Calculated properties

Calculations on the (10-10) surface of Au3Cu (R-3m) (8.2 Å film) with PET-MAD-S 1.6 (machine-learned potential) yield a surface energy of 1.04 J/m². With r2SCAN, we obtain for an indium substitutional on magnesium in SrMg2Rh (Cmcm) (1 in 16) a substitution energy of -0.64 eV. Calculations on IrAu2Zn5 (I4/mmm) with r2SCAN+SOC (remark: doubtful: it includes the strain energy of another functional's geometry) yield an energy of formation of -0.22 eV per atom. With r2SCAN, we obtain for FeCoPd2P2 (P-4m2) a bulk modulus of 192 GPa. With TM, we obtain for a silicon substitutional on boron in CuBSSe (I212121) (1 in 10) (remark: doubtful: it includes the strain energy of another functional's geometry) a substitution energy of 1.44 eV. Calculations on a zinc substitutional on cobalt in Mn6FeCo (P4/mmm) (1 in 4) with PBEsol+DMFT yield a largest lasting moment of a d shell in the paramagnet of 0.898 μB and a largest instantaneous moment of a d shell of 2.233 μB. With PBEsol, we obtain for Cd2Zn4STe2Se3 (Cm) a hole mass (harmonic mean over directions) of 0.191 m_e and an energy of mixing from Cd2Zn4STe5 and Cd2Zn4SSe5 in the Cm structure of 3.791 meV/atom. With LDA, we obtain for BaPd2Al (Pmmn) (remark: doubtful: it includes the strain energy of another functional's geometry) an energy of formation of -0.73 eV per atom. With r2SCAN, we obtain for a neutral vacant tin site (5-fold site) in SnCl2 (C2/m) (27-atom cell, Cl-rich) (remark: doubtful: it includes the strain energy of another functional's geometry) a defect formation energy of -2.70 eV. With r2SCAN, we obtain for a neutral vacant silver site in FeAgCuO4 (Imma) (28-atom cell) a density of states within about 0.4 eV of the Fermi level of 0.279 states/eV per atom, a spin polarisation near the Fermi level of -49.71 %, a net spin moment of the cell of 9 μB and a largest spin moment on one atom of 2.263 μB. Calculations on the (110) surface of MgGa2 (I4/mmm) (8.6 Å film) with GAM yield a work function of 3.76 eV. Calculations on a neutral vacant silicon site (site 9 of 12) in GeSi12C3 (P1) (32-atom cell) with PBEsol (remark: doubtful: it relaxed to a cell whose proportions differ from the given one's by over 8%) yield a density of states within about 0.4 eV of the Fermi level of 0.206 states/eV per atom.